Calculated properties

- BaAu$_{6}$Ga$_{2}$Ge$_{2}$ [P$\bar{1}$, no. 2]: DFT-r2SCAN permittivity at 633 nm (ε1) -6.5, permittivity at 633 nm (ε2) 20
- AgZn$_{3}$Al$_{2}$ [Pmc2$_{1}$, no. 26]: DFT-r2SCAN permittivity at 633 nm (ε1) -38, permittivity at 633 nm (ε2) 38